HSE06 on r2SCAN geometries predicts that an O atom (bonded to 1 In and 2 Ga; 2.66 Å from the defect) at interstitial H (charge -1; as H on metal; nearest metals In at 1.7 Å, Ga at 2.9 Å, In at 2.9 Å, Ga at 3.4 Å and Ga at 3.5 Å) in amorphous InGaZnO4 of low density (5.53 g/cm³) (remark: such values missed their lab check; a learned potential made the glass; usually not the lowest form at this charge; includes a lasting rearrangement of the glass) has a quadrupole coupling C_Q of ¹⁷O of 3.91 MHz.